Simulation summary

formula & space group & system & theory & remark & result \\
\hline
InAsS & P2$_{1}$/m, No. 11 & - & DFT-PBEsol & - & volume 21 Å³ per atom \\
A15 V3Ge & Pm-3n & Nb substituting for Ge, 1 in 8 & hybrid DFT (HSE06) & - & DOS within ~0.4 eV of E$_{F}$ 0.730 states/eV per atom \\
Hf2ZrCr2N5 & R-3m & - & DFT-PBEsol & - & DOS within ~0.4 eV of E$_{F}$ 0.379 states/eV per atom; electron spin polarization in an energy window around E$_{F}$ 9.91 %; highest spin magnetic moment among all atomic sites 2.150 Bohr magnetons \\
FePtCu & Imm2, No. 44 & neutral antisite Fe on the Cu sublattice (Fe$_\text{Cu}$), 27 atoms/cell & DFT-PBEsol & - & DOS within ~0.4 eV of E$_{F}$ 0.671 states/eV per atom; electron spin polarization in an energy window around E$_{F}$ -43.11 %; M$_{tot}$ per cell 31 Bohr magnetons; highest spin magnetic moment among all atomic sites 2.912 Bohr magnetons \\
SnPtS2Te2 & P3m1 & Cl substituting for S (site 1 of 2), 1 in 8 & rVV10 & doubtful: it relaxed to a cell whose proportions differ from the given one's by over 8% & DOS within ~0.4 eV of E$_{F}$ 0.476 states/eV per atom \\
PbCdSe$_{2}$ & R3m, No. 160 & neutral Cd vacancy (V$_\text{Cd}$), 28 atoms/cell & DFT (LDA) & - & calculated width of the largest electronic gap close to E$_{F}$ 1.093 eV; calculated energy gap between occupied and unoccupied states 0.000 eV \\
Zn$_{5}$S$_{3}$Se$_{2}$(100) slab & Imm2, No. 44 & t$_{film}$ = 5.8 Å & N12 & - & electron affinity χ 3.3 eV \\
KLi2SbSe4 & I-42m & (100) surface, 7.0 Å film & DFT-PBEsol & - & ionization potential (IP) 5.8 eV \\